Calculated properties

Crystal & Case & Functional & Remark & Quadrupole coupling C_Q of ⁶⁷Zn [MHz] & Field-gradient asymmetry η \\
\hline
amorphous InGaZnO4 & Zn atom (bonded to 4 O; 3.81 Å from the defect) at an O vacancy (charge 0; the missing O was bonded to 2 In and 2 Zn; nearest metals In at 1.4 Å, Zn at 1.8 Å, In at 2.4 Å, Zn at 2.8 Å and In at 3.8 Å) & DFT (r2SCAN) & such values missed their lab check; a learned potential made the glass & 36.1 & 0.23 \\